First-principles data

compound; symmetry; system; functional; remark; result
monoclinic Ge8SSe3Te4; Pm; neutral antisite tellurium on the selenium sublattice (site 2 of 3), 32-atom cell; r²SCAN+rVV10; -; "calculated maximum gap around the Fermi energy 0.462 eV; calculated occupied-unoccupied gap 0.462 eV"
orthorhombic In4GaB2As7; Imm2; neutral arsenic vacancy (next to 4 In), 28-atom cell, from the pure elements; PET-MAD-S 1.6+D3(BJ) (machine-learned potential); -; defect formation energy 1.67 eV
hexagonal perovskite Ba5Ta4O15; -; arsenic-for-oxygen substitution (site 3 of 3), 1 in 15; r2SCAN meta-GGA; -; "cell parameter a 6.023 Å; c 12.21 Å; mean dopant–nearest-neighbour distance 2.534 Å; volume change per atom 7.652 %"
γ-lithium iron(III) oxide; -; (001) slab, 6.1 Å film; r2SCAN meta-GGA; -; total magnetic moment per atom 1.22 μ_B/atom
orthorhombic perovskite yttrium indium oxide; -; -; vdW-DF-cx; -; orientationally averaged effective hole mass (harmonic average) 1.160 m_0
MnPt9Sn2; P4/mmm; neutral Sn vacancy, 24-atom cell; r2SCAN meta-GGA; -; "average nearest-neighbor outward relaxation at the defect site -0.050 Å; maximum host-atom displacement 0.117 Å"
tetragonal V2FeNiSn2 intermetallic; I-42d; (110) slab, 4.1 Å film; MACE-MPA-0 (machine-learned potential); -; surface formation energy 1.43 J/m²
TiTaMo3; Fmm2; (010) surface, 9.1 Å film; r2SCAN meta-GGA; -; surface formation energy 2.62 J/m²
CeP2; P21/c; -; DFT (PBEsol); -; ΔH_f -1.06 eV per atom
tetragonal ordered Hf0.5Ti0.5Ag; P4mm; (110) slab, 4.7 Å film; r²SCAN+SOC; doubtful: it includes the strain energy of another functional's geometry; surface formation energy 1.65 J/m²
SrRh2As2; P21/c; Y substituting for Sr, 1 in 8; r2SCAN meta-GGA; -; mean density of states in a window of roughly ±0.4 eV centred on E_F 0.429 states/eV per atom
tetragonal Hf2TiCrN4 (hafnium titanium chromium nitride); I-4m2; (100) slab, 8.8 Å film; DFT (PBEsol); -; total magnetic moment per atom 0.34 μ_B/atom
monoclinic BaScCuTe3 (barium scandium copper telluride); P2_1/m; -; DFT (PBEsol); without LO-TO splitting; highest phonon wavenumber at q = 0 (without LO–TO splitting) 232 1/cm
monoclinic Fe6Ga2Al intermetallic; C2/m; -; r²SCAN+rVV10; -; "mean density of states in a window of roughly ±0.2 eV centred on E_F 0.348 states/eV per atom; spin polarisation in the vicinity of the Fermi level -16.63 %; largest on-site spin moment 2.727 Bohr magnetons"
Sc5AgSe8; I-4m2; Lu substituting for Sc (4-fold site), 1 in 10; B1WC; -; "calculated maximum gap around the Fermi energy 2.142 eV; calculated occupied-unoccupied gap 2.142 eV"
orthorhombic Rh2Si (rhodium silicide); Pnma; (100) slab, 10.7 Å film; r2SCAN meta-GGA; -; mean density of states in a window of roughly ±0.2 eV centred on E_F 0.732 states/eV per atom
hexagonal CaScB4 (calcium scandium boride); P6/mmm; (11-20) slab, 9.5 Å film; SCAN+rVV10; doubtful: it includes the strain energy of another functional's geometry; surface formation energy 2.24 J/m²
orthorhombic In2Al2PSb2As; Cmm2; -; r2SCAN meta-GGA; doubtful; conduction-band effective mass 0.10 m_0
V3CrAl2C2; P3m1; -; PBEsol+DMFT; -; calculated band-gap energy 0.00 eV
tetragonal LaCrFeP2 (lanthanum chromium iron phosphide); I-4m2; tungsten-for-chromium substitution, 1 in 5; HSE06 hybrid DFT; -; "mean density of states in a window of roughly ±0.4 eV centred on E_F 0.325 states/eV per atom; spin polarisation in the vicinity of the Fermi level 4.52 %; cell spin magnetic moment 18.92 Bohr magnetons; largest on-site spin moment 2.271 Bohr magnetons"
SnWMoS6; Cm; -; SOGGA; doubtful: it includes the strain energy of another functional's geometry; ΔH_f -0.57 eV per atom
HfNi2Te3; C2/m; (001) surface, 21.3 Å film; r2SCAN meta-GGA; -; work function Φ 4.71 eV
rhombohedral Ta7Rh6 intermetallic; R-3m; -; MVS; -; mean density of states in a window of roughly ±0.4 eV centred on E_F 0.803 states/eV per atom
monoclinic MoCo4 intermetallic; C2/m; -; CHGNet 0.3.0 (machine-learned potential); -; incompressibility 219 GPa